Compound & Space group & System & Functional & Formation energy per atom [eV/atom] & measured \\
\hline
EuO6SbSr2 & R-3 & - & r2SCAN & -2.73 & - \\
K2Cr3Cl2F6 & P21/c & - & r²SCAN+U & -2.57 & - \\
Be2N2Zn & P63mc & - & HSE06 & -0.70 & - \\
KBiF6 & Fm-3m & - & r2SCAN & -2.37 & - \\
Co3N8W4 & P63/mmc & - & r2SCAN & -0.32 & - \\
CsLaSn & Pnma & - & r2SCAN & -0.48 & - \\
Ag6F9V2 & C2/c & - & r²SCAN+U & -1.92 & - \\
Ca2LiZn & Fm-3m & - & LDA & -0.11 & - \\
Br6CaCs2Sn & P21/c & - & HSEsol & -1.72 & - \\
BeF3Li & C2/c & - & r²SCAN0 & -3.47 & BeF3Li (phase not stated): formation enthalpy = -394.8 kcal/mol (298 K) \\
CuF2FeP2Sr2 & Pccm & - & r2SCAN & -2.08 & - \\
Al8Ni4Y & I4/mmm & - & PBE & -0.59 & - \\
Ba2FeOsO6 & R-3m & - & r2SCAN & -2.19 & - \\
Ca4MnO5 & P2/m & - & r²SCAN+U & -3.00 & - \\
Ag2Br4Hg & Cmmm & - & PBEsol & -0.34 & - \\
Cs2CdSnSe4 & I-42m & - & HSEsol & -0.95 & - \\
Sr2CoSbO6 & R-3 & no spin & PBE & -1.89 & - \\
α-GeS & - & - & PBE & -0.27 & formation enthalpy = -69 kJ/mol (orthorhombic) \\
GaGd3O6 & Cmc21 & - & PBE & -3.08 & - \\
CrFe4O12Sr3 & C2 & - & r²SCAN+U & -2.23 & - \\
PtSbZr & F-43m & - & PBE & -0.74 & - \\
kawazulite (Bi2SeTe2) & - & - & r²SCAN+rVV10 & -0.34 & formation enthalpy = -112 kJ/mol \\
Nb2IrZn2Ga & Cmcm & - & r2SCAN & -0.40 & - \\
CoGaLa & P4/nmm & - & r2SCAN & -0.41 & - \\